Computed values

r2SCAN+rVV10 gives monoclinic C14H12Cl2N2 (P21/c) a chlorine 3p occupation number per atom of 5.1 and a centre of gravity of the occupied Cl 3p states with respect to the top of the valence band of -3.29 eV.